As1 Au1 Zn1 [F-43m, no. 216] was studied in DFT-HSE06, where its calculated energy gap equals 0.0 eV.
UNi2B2C [I4/mmm] (+1.5% uniaxial strain along [110]) was studied in PBEsol+SOC, where its calculated energy gap equals 0.0 eV.
Ba2Zn2Pb [C2/c] was studied in DFT-HSE06, where its calculated energy gap equals 0.0 eV.
Within DFT-PBEsol, Ca1 Mn1 O2 [Pmmn, no. 59] (at 2 GPa) (remark: doubtful: the gap is so narrow that the bands may be crossed or inverted) is found to have a calculated energy gap of 0.0 eV.